Computed values

We ran DFT (r2SCAN) on a (111) slab of In1 Ta3 (space group Pm-3n, no. 223) and found that its electron work function is 4.06 eV.
When Ba2CuScO4 (space group P4/mmm) is calculated with DFT (r2SCAN), the calculated density is 5.47 g/cm^3, the decomposition energy (negative if stable) is -40 meV atom⁻¹ and the atomization energy per atom is 5.70 eV atom⁻¹.
We ran DFT (PBEsol) on Ge3 Hf3 Ni1 (space group C2/m, no. 12) and found that its mean atomic volume is 16.6 Å^3/atom.
When Ca4NCl5 (space group C2/m) is calculated with hybrid DFT (HSE06), the calculated minimum vertical gap between the valence and conduction bands is 3.88 eV.
We ran r²SCAN+rVV10 on SiCCl3F3 (space group P21/c) and found that its EST(h⁺) is 0.593 eV and its depth of the hole polaron level is 1.55 eV.
When Sc3Rh2Ga9 (space group Immm) is calculated with DFT (r2SCAN), the shear modulus G is 65 GPa and the E-modulus is 164 GPa.
We ran DFT (r2SCAN) on CuTl2As (space group Cmcm) and found that its mean atomic volume is 25.8 Å^3/atom.
When As1 In2 P1 (space group P-4m2, no. 115) is calculated with hybrid DFT (HSE06), the total magnetic moment per atom is 0.00 μB/atom.